Computed values

Formula & Space group & Theory & Result \\
\hline
Cr7TiO12 & P1 & r2SCAN+U & volume 9.8 Å3/atom \\
Ca2Cu3ZnSn4 & P-4m2 & r2SCAN & orbital-resolved DOS at EF for Ca 3d (eV⁻¹ per Ca atom) 0.24; orbital-resolved DOS at EF for Cu 3d (eV⁻¹ per Cu atom) 0.11; orbital-resolved DOS at EF for Zn 3d (eV⁻¹ per Zn atom) 0.013; orbital-resolved DOS at EF for Sn 5s (eV⁻¹ per Sn atom) 0.049; orbital-resolved DOS at EF for Sn 5p (eV⁻¹ per Sn atom) 0.46 \\